Simulation summary

According to PET-OMAD-S+D3(BJ) (machine-learned potential), Hf3ZrO8 (space group C2/m) (-3% biaxial strain in the (001) plane) has a total energy per atom referenced to zero strain of 19.72 meV per atom and a mean biaxial stress (tension positive) of -8.617 GPa.

At the LDA level, Cs3O8Ta (space group I-42m) ((110) biaxial strain, ε = +3%) shows a total energy per atom referenced to zero strain of 3.881 meV per atom and a mean biaxial stress (tension positive) of 1.370 GPa.

According to MEAM (force field), Cu5Ni2 (space group R-3m) ((0001) biaxial strain, ε = -1.2%) has a total energy per atom referenced to zero strain of 3.482 meV per atom and a mean biaxial stress (tension positive) of -4.180 GPa.

At the MACE-MPA-0 (machine-learned potential) level, AlN (aluminum nitride) ((10-10) biaxial strain, ε = +0.5%) shows a total energy per atom referenced to zero strain of 0.546 meV per atom and a mean biaxial stress (tension positive) of 1.653 GPa.

According to PET-OMat-S (machine-learned potential), CoMnNi2 (space group Pmmm) ((010) biaxial strain, ε = +0.5%) has a total energy per atom referenced to zero strain of 0.295 meV per atom and a mean biaxial stress (tension positive) of 0.780 GPa.

At the PET-OMat-S+D3(BJ) (machine-learned potential) level, rhombohedral Bi2Se3 (space group R-3m) (+2% biaxial strain in the (0001) plane) shows a total energy per atom referenced to zero strain of 5.460 meV per atom and a mean biaxial stress (tension positive) of 1.502 GPa.

At the Stillinger-Weber (force field) level, CdHgS4Zn2 (space group P3m1) ((10-10) biaxial strain, ε = +2%) shows a total energy per atom referenced to zero strain of 7.142 meV per atom and a mean biaxial stress (tension positive) of 2.455 GPa.

At the PET-OMat-S (machine-learned potential) level, Ce2Cl3Br3 (space group Pm) (-3.6% uniaxial strain along [010]) shows a total energy per atom referenced to zero strain of 2.971 meV per atom and a uniaxial stress σ (positive in tension) of -0.893 GPa.